Simulation summary

Compound  Symmetry  System  Theory  Result
Ag3IrAu2  P4/mmm  -  DFT (r2SCAN)  DOS within ~0.2 eV of EF 0.622 states/eV per atom; free-carrier plasma energy averaged over all directions 6.216 eV; ab-plane unscreened plasma frequency 7.171 eV; ħω_p,c 3.615 eV; directionally averaged resistivity–mean free path product 9.680 10⁻¹⁶ Ω m²; in-plane ρ0 × λ (⊥ c) 7.447 10⁻¹⁶ Ω m²
SrZn2Ge2  P-3m1  -  DFT (r2SCAN)  DOS within ~0.2 eV of EF 0.477 states/eV per atom; free-carrier plasma energy averaged over all directions 4.630 eV; ab-plane unscreened plasma frequency 5.181 eV; ħω_p,c 3.260 eV; directionally averaged resistivity–mean free path product 15.13 10⁻¹⁶ Ω m²; in-plane ρ0 × λ (⊥ c) 12.06 10⁻¹⁶ Ω m²
Zr2P2O  C2/m  -  DFT-PBEsol  DOS within ~0.2 eV of EF 0.176 states/eV per atom; shear modulus (VRH average) 55.42 GPa; Hill-averaged Young's modulus 138.4 GPa; Poisson's ratio (Hill) 0.249; longitudinal wave velocity of the polycrystalline aggregate 5.887 km/s; polycrystalline transverse sound velocity 3.405 km/s
AlB2-type TiB2  -  -2.25% uniaxial strain along [11-20]  MS1  DOS within ~0.2 eV of EF 0.131 states/eV per atom; strain energy 9.136 meV atom⁻¹; uniaxial stress (tension positive) -15.37 GPa
Hf4O  Pm-3m  -  DFT-PBEsol  DOS within ~0.2 eV of EF 0.700 states/eV per atom; shear modulus (VRH average) 86.50 GPa; Hill-averaged Young's modulus 217.5 GPa; elastic modulus C11 240.4 GPa; elastic modulus C12 103.9 GPa; elastic modulus C44 101.4 GPa
SnAs  P63/mmc  -  vdW-DF3-opt1  DOS within ~0.2 eV of EF 0.277 states/eV per atom
Y2IrSi  Amm2  +1% uniaxial strain along [001]  DFT (r2SCAN)  DOS within ~0.2 eV of EF 0.627 states/eV per atom; average band velocity magnitude at EF 3.289 10⁵ m/s; strain energy 0.409 meV atom⁻¹; uniaxial stress (tension positive) 0.680 GPa
Hf4RhCu  P4/mmm  -  hybrid DFT (HSE06)  DOS within ~0.2 eV of EF 0.452 states/eV per atom
ScLaPt2Al2  P-3m1  -  WC  DOS within ~0.2 eV of EF 0.747 states/eV per atom
CaYAu2Ge2  P-3m1  -  DFT (r2SCAN)  DOS within ~0.2 eV of EF 0.612 states/eV per atom; shear modulus (VRH average) 30.08 GPa; Hill-averaged Young's modulus 78.79 GPa; elastic modulus C11 163.4 GPa; elastic modulus C12 75.19 GPa; elastic modulus C13 60.96 GPa
LaHf3  P-6m2  -  HSEsol  DOS within ~0.2 eV of EF 0.791 states/eV per atom; average band velocity magnitude at EF 3.295 10⁵ m/s
BaMgRh2N2  P4/mmm  on the lattice of CaMgRh2N2  hybrid DFT (HSE06)  DOS within ~0.2 eV of EF 0.390 states/eV per atom